formula	space group	functional	result
ordered Hg₀.₅Zn₀.₅S₀.₇₅Se₀.₂₅	R3m	Stillinger-Weber (force field)	isotropic shear modulus μ (Hill approximation) 29.17 GPa; Hill-averaged Young's modulus 77.52 GPa; C11 115.6 GPa; C12 55.63 GPa; C13 52.86 GPa; C33 126.2 GPa
intermetallic Ag₂Cu₃	C2/m	MACE-MPA-0 (machine-learned potential)	isotropic shear modulus μ (Hill approximation) 27.02 GPa; Hill-averaged Young's modulus 74.78 GPa; Poisson's ratio (Voigt–Reuss–Hill average) 0.384; vL (polycrystal) 3.925 km/s; vt (polycrystal) 1.705 km/s; Debye temperature derived from elastic moduli 235.0 K
PbCaO₂S	P4mm	SevenNet-l3i5 (machine-learned potential)	isotropic shear modulus μ (Hill approximation) 22.42 GPa; Hill-averaged Young's modulus 58.90 GPa; C11 83.66 GPa; C12 49.17 GPa; C13 27.97 GPa; C33 97.18 GPa
intermetallic Co₂WAl	P4/mmm	PET-OMAD-S (machine-learned potential)	isotropic shear modulus μ (Hill approximation) 127.0 GPa; Hill-averaged Young's modulus 320.9 GPa; C11 431.1 GPa; C12 116.1 GPa; C13 161.2 GPa; C33 307.6 GPa
RbNiBiF6	P3	DFT-PBEsol	isotropic shear modulus μ (Hill approximation) 11.11 GPa; Hill-averaged Young's modulus 27.84 GPa; C11 49.99 GPa; C12 27.25 GPa; C13 8.86 GPa; C33 16.03 GPa
intermetallic Co₄Pt₅	I4/mmm	EAM (force field)	isotropic shear modulus μ (Hill approximation) 68.86 GPa; Hill-averaged Young's modulus 189.1 GPa; C11 359.6 GPa; C12 167.3 GPa; C13 221.5 GPa; C33 300.5 GPa
intermetallic Rh₅Pb₃	Cmmm	PET-OMat-S (machine-learned potential)	isotropic shear modulus μ (Hill approximation) 38.61 GPa; Hill-averaged Young's modulus 105.9 GPa; Poisson's ratio (Voigt–Reuss–Hill average) 0.371; vL (polycrystal) 3.760 km/s; vt (polycrystal) 1.703 km/s; Debye temperature derived from elastic moduli 219.3 K
ordered Ba₀.₅Ca₀.₅AuP	P-3m1	DFT-HSE06	isotropic shear modulus μ (Hill approximation) 40.21 GPa; Hill-averaged Young's modulus 100.9 GPa; C11 155.7 GPa; C12 52.80 GPa; C13 34.58 GPa; C33 90.79 GPa
intermetallic FeGa₂Al₆	P-62m	PET-OMat-S (machine-learned potential)	isotropic shear modulus μ (Hill approximation) 30.43 GPa; Hill-averaged Young's modulus 81.21 GPa; C11 148.6 GPa; C12 58.71 GPa; C13 59.89 GPa; C33 97.32 GPa
Cd4SSe2Te	I-4	PET-OMat-S (machine-learned potential)	isotropic shear modulus μ (Hill approximation) 14.86 GPa; Hill-averaged Young's modulus 40.07 GPa; C11 55.86 GPa; C12 38.40 GPa; C13 38.00 GPa; C33 54.93 GPa
Nowotny–Juza lithium zinc phosphide	-	DFT (LDA)	isotropic shear modulus μ (Hill approximation) 59.15 GPa; Hill-averaged Young's modulus 141.2 GPa; C11 144.8 GPa; C12 42.66 GPa; C44 65.24 GPa
BaMg₂SbBi	P3m1	PET-OMAD-S (machine-learned potential)	isotropic shear modulus μ (Hill approximation) 21.89 GPa; Hill-averaged Young's modulus 54.51 GPa; C11 66.47 GPa; C12 21.99 GPa; C13 21.69 GPa; C33 58.03 GPa
intermetallic BaZnAg₃	I4mm	PET-OMat-S (machine-learned potential)	isotropic shear modulus μ (Hill approximation) 12.10 GPa; Hill-averaged Young's modulus 33.46 GPa; C11 70.58 GPa; C12 28.74 GPa; C13 41.72 GPa; C33 61.71 GPa
LuWO₄ (lutetium tungsten oxide)	Cmmm	DFT-r2SCAN	isotropic shear modulus μ (Hill approximation) 83.02 GPa; Hill-averaged Young's modulus 219.7 GPa; Poisson's ratio (Voigt–Reuss–Hill average) 0.323; vL (polycrystal) 5.830 km/s; vt (polycrystal) 2.982 km/s; Debye temperature derived from elastic moduli 428.2 K
NbB₄ (niobium boride)	P6₃/mmc	SevenNet-l3i5 (machine-learned potential)	isotropic shear modulus μ (Hill approximation) 127.2 GPa; Hill-averaged Young's modulus 326.9 GPa; C11 382.4 GPa; C12 110.0 GPa; C13 164.5 GPa; C33 793.0 GPa
TiTa2CN2	P3m1	PET-OMat-S (machine-learned potential)	isotropic shear modulus μ (Hill approximation) 152.2 GPa; Hill-averaged Young's modulus 386.6 GPa; C11 508.5 GPa; C12 149.6 GPa; C13 133.3 GPa; C33 693.7 GPa
Rb4AuHCl2	P2/m	DFT-PBEsol	isotropic shear modulus μ (Hill approximation) 7.02 GPa; Hill-averaged Young's modulus 17.96 GPa; Poisson's ratio (Voigt–Reuss–Hill average) 0.279; vL (polycrystal) 2.511 km/s; vt (polycrystal) 1.391 km/s
intermetallic Ag₅In	R32	PET-MAD-S 1.6 (machine-learned potential)	isotropic shear modulus μ (Hill approximation) 27.08 GPa; Hill-averaged Young's modulus 72.82 GPa; C11 119.3 GPa; C12 69.33 GPa; C13 49.90 GPa; C33 126.3 GPa
Y2La2ON3	Pm	SevenNet-l3i5 (machine-learned potential)	isotropic shear modulus μ (Hill approximation) 67.88 GPa; Hill-averaged Young's modulus 175.4 GPa; Poisson's ratio (Voigt–Reuss–Hill average) 0.292; vL (polycrystal) 5.953 km/s; vt (polycrystal) 3.226 km/s; Debye temperature derived from elastic moduli 422.3 K
ScHfC2	P63/mmc	MACE-MPA-0 (machine-learned potential)	isotropic shear modulus μ (Hill approximation) 113.2 GPa; Hill-averaged Young's modulus 286.7 GPa; C11 401.0 GPa; C12 125.2 GPa; C13 126.3 GPa; C33 299.8 GPa
ZnPtNi₂N (zinc platinum nickel nitride)	P4/mmm	MACE-MPA-0 (machine-learned potential)	isotropic shear modulus μ (Hill approximation) 53.31 GPa; Hill-averaged Young's modulus 144.5 GPa; C11 305.9 GPa; C12 164.0 GPa; C13 119.6 GPa; C33 174.4 GPa
Al5P4Sb	I-4	PET-OMat-S (machine-learned potential)	isotropic shear modulus μ (Hill approximation) 42.31 GPa; Hill-averaged Young's modulus 106.6 GPa; C11 121.4 GPa; C12 44.82 GPa; C13 54.40 GPa; C33 113.8 GPa
HfNbTi2N4	Cmmm	PET-OMAD-S (machine-learned potential)	isotropic shear modulus μ (Hill approximation) 149.8 GPa; Hill-averaged Young's modulus 380.3 GPa; Poisson's ratio (Voigt–Reuss–Hill average) 0.269; vL (polycrystal) 7.429 km/s; vt (polycrystal) 4.175 km/s; Debye temperature derived from elastic moduli 637.4 K
intermetallic Pd₄Sn	Cmmm	PET-OMat-S (machine-learned potential)	isotropic shear modulus μ (Hill approximation) 37.83 GPa; Hill-averaged Young's modulus 103.5 GPa; Poisson's ratio (Voigt–Reuss–Hill average) 0.368; vL (polycrystal) 4.231 km/s; vt (polycrystal) 1.935 km/s; Debye temperature derived from elastic moduli 248.2 K